r2SCAN gives orthorhombic TiNiSi ([010]–[001] shear strain: +3.6%) a mean distance to the nearest neighbour of 2.364 Å, a shortest distance from Ti to its first shell of neighbours of 2.559 Å and a longest distance from Ti to its first shell of neighbours of 2.928 Å.

r²SCAN+D3(BJ) gives Ti3S2SeTe3 (space group R3) (using the Hf3S2SeTe3 cell parameters) a mean distance to the nearest neighbour of 2.585 Å and a mean distance from the Ti site to its 6 nearest neighbours of 2.666 Å.

r2SCAN gives Al4SnC2Se (space group P-6m2) (using the Sc4SnC2Se cell parameters) a mean distance to the nearest neighbour of 2.453 Å and a mean distance from the Al site to its 3 nearest neighbours of 2.252 Å.

HSE06+D3 gives Sb4TeSe3Cl4 (space group P3m1) (-2.4% (0001) biaxial strain, out-of-plane dimension fixed) a mean distance to the nearest neighbour of 2.689 Å, a shortest distance from Cl to its first shell of neighbours of 2.624 Å and a longest distance from Cl to its first shell of neighbours of 3.031 Å.